Q: What does DFT-r2SCAN give for an added hydrogen atom in amorphous TaC (in one cell, at the highest saddle of the easiest endless path, with nearby atoms C 1.44, Ta 1.86, Ta 1.88 Å away) (remark: a learned potential made the glass)?
A: The ν$_{imag}$ of H, frozen host, lowest of three modes is 1058 1/cm, the second-highest of the three vibrational frequencies of H in the frozen host is 1011 1/cm and the highest of the three normal-mode frequencies of hydrogen in a rigid host is 1866 1/cm.